Simulation summary

crystal  symmetry  case  functional  VBM depth below vacuum [eV]
RbLaO2  R-3m, no. 166  (11-20) slab, 5.6-Å-thick slab  HSE06@PBE  3.83